r²SCAN gives arsenopyrite-type RuSbS an average phonon frequency of the Ru atoms of 211 1/cm, an average phonon frequency of the Sb atoms of 156 1/cm and an average phonon frequency of the S atoms of 321 1/cm.
r²SCAN gives perovskite-type rubidium niobate (Amm2) an average phonon frequency of the Rb atoms of 132 1/cm, an average phonon frequency of the Nb atoms of 247 1/cm and an average phonon frequency of the O atoms of 414 1/cm.
r2SCAN+rVV10 gives Pt2SnSe6 (C2/m) an average phonon frequency of the Pt atoms of 148 1/cm, an average phonon frequency of the Sn atoms of 137 1/cm and an average phonon frequency of the Se atoms of 167 1/cm.
r²SCAN gives CaZn2 (Imma) an average phonon frequency of the Ca atoms of 157 1/cm and an average phonon frequency of the Zn atoms of 119 1/cm.
r2SCAN+U predicts that MnScIrO6 (P-31c) has an average phonon frequency of the Mn atoms of 262 1/cm, an average phonon frequency of the Sc atoms of 257 1/cm, an average phonon frequency of the Ir atoms of 190 1/cm and an average phonon frequency of the O atoms of 433 1/cm.
r²SCAN predicts that TiTc (Pm-3m) has an average phonon frequency of the Ti atoms of 235 1/cm and an average phonon frequency of the Tc atoms of 174 1/cm.
r2SCAN+U gives Fe2Sn(PO4)3 (R-3c) (remark: Force constants that were fitted to randomly displaced supercells do give a clearly imaginary mode, which these waves may have missed) an average phonon frequency of the Fe atoms of 252 1/cm, an average phonon frequency of the Sn atoms of 122 1/cm, an average phonon frequency of the P atoms of 636 1/cm and an average phonon frequency of the O atoms of 490 1/cm.
r²SCAN gives CrTeS (F-43m) an average phonon frequency of the Cr atoms of 208 1/cm, an average phonon frequency of the Te atoms of 93 1/cm and an average phonon frequency of the S atoms of 256 1/cm.
r²SCAN gives K3ZrIr2O9 (P63/mmc) an average phonon frequency of the K atoms of 133 1/cm, an average phonon frequency of the Zr atoms of 191 1/cm, an average phonon frequency of the Ir atoms of 198 1/cm and an average phonon frequency of the O atoms of 409 1/cm.
r²SCAN predicts that Au3SnP7 (P21/m) has an average phonon frequency of the Au atoms of 76 1/cm, an average phonon frequency of the Sn atoms of 126 1/cm and an average phonon frequency of the P atoms of 316 1/cm.
r2SCAN+rVV10 predicts that InAsS (P21/m) has an average phonon frequency of the In atoms of 100 1/cm, an average phonon frequency of the As atoms of 154 1/cm and an average phonon frequency of the S atoms of 213 1/cm.
r²SCAN predicts that LaMgSn2 (I-42m) has an average phonon frequency of the La atoms of 104 1/cm, an average phonon frequency of the Mg atoms of 160 1/cm and an average phonon frequency of the Sn atoms of 97 1/cm.